Mg3Hg3Se5S (Cm) | PBE | MgHgS2–MgHgSe2 mixing energy (R3m endmembers as reference): 8.359 meV per atom | hole effective mass (harmonic mean over directions): 0.145 mₑ